First-principles data

the reaction Si3H8* → SiH3SiH2SiH2* + H* on Ni/Si-terminated NiSi(111) was studied in r2SCAN+rVV10//rev-vdW-DF2 (remark: the same calculation in rev-vdW-DF2 missed its lab check; the top lies below the separated reactants or products), where its forward activation barrier from the adsorbed reactant equals -0.21 eV and its apparent activation barrier, referenced to the gas-phase reactant equals -0.84 eV.